DFT results

| formula | case | functional | remark | mean distance between barium and its coordinating neighbours [Å] | minimum first-shell bond length R_min of Ba [Å] | effective coordination number of Ba | max. Ba displacement from ideal site [Å] | mean distance between titanium and its coordinating neighbours [Å] | minimum first-shell bond length R_min of Ti [Å] |
|---|---|---|---|---|---|---|---|---|---|
| a (111) superlattice of perovskite BaTiO3 and BaZrO3 | 3 and 1 cation planes in turn, stress-free, space group Cm | r²SCAN+rVV10 | not checked against measurements; functionals give different space groups | 2.857 | 2.763 | 11.9 | 0.09 | 1.970 | 1.872 |